First-principles data

When neutral hydrogen in an interstitial position in monoclinic Zr₃Ru₂Si₄ in C2/m (27-atom host supercell, chemical potentials taken from the elemental phases) is calculated with HSE (remark: doubtful: it includes the strain energy of another functional's geometry), the formation energy is 0.23 eV. We ran GW (G0W0@r2SCAN) on rhombohedral LiLa₂FeO₆ in R3̄ (remark: not the ground state) and found that its calculated widest gap near the Fermi level is 2.483 eV and its calculated gap between filled and empty levels is 2.483 eV. We ran r2SCAN+rVV10 on the (010) orthorhombic ZrCoSi surface in Pnma (5.7 Å thick film) and found that its density of states within about 0.2 eV of the Fermi level is 0.673 states/eV per atom. We ran r²SCAN on a neutral Cu interstitial in PtPbAsO6 in P312 (27-atom cell) and found that its density of states within about 0.4 eV of the Fermi level is 0.268 states/eV per atom, its spin polarisation near the Fermi level is -27.06 %, its net spin moment of the cell is 0.969 μB and its largest spin moment on one atom is 0.452 μB. When a substitutional indium impurity at the aluminum site in monoclinic AgAlSe₂O₈ in C2/m (site fraction 1/4) is calculated with GGA-PBEsol, the substitution energy is 3.67 eV. When Sn substituting for I (site 3 of 4) in BaPdI4O12 in P1 (8.33% Sn) is calculated with GGA-PBEsol, the lattice constant a is 5.715 Å, the lattice constant b is 7.351 Å, the lattice constant c is 7.789 Å, the mean distance from the doped site to its 3 nearest neighbours is 2.008 Å and the change in volume per atom is -2.382 %. We ran r²SCAN on the (110) surface of HfZrAg in I4mm (9.0 Å film) and found that its density of states within about 0.2 eV of the Fermi level is 1.169 states/eV per atom. We ran rigid-ion Morse (force field) on the (010) surface of Ca2ZrO4 in Pbam (4.9 Å film) and found that its surface energy is 1.45 J/m². When hexagonal Li₆AsSb in P6̄m2 is calculated with GGA-PBEsol, the calculated band gap is 0.38 eV. When a substitutional antimony impurity at the selenium site (site 1 of 3) in rhombohedral Be₂Zn₅S₄Se₃ in R3m (site fraction 1/9) is calculated with HSE, the calculated widest gap near the Fermi level is 1.717 eV and the calculated gap between filled and empty levels is 0.000 eV. When the (110) monoclinic SrAg₂Te₂ surface in C2/c (9.7 Å thick film) is calculated with GGA-PBEsol, the surface energy is 0.26 J/m². When a slab model of the (100) surface of Ba₂Ag (~12 Å thick, outermost Ag replaced by Cd) is calculated with AM05, the work function is 1.28 eV.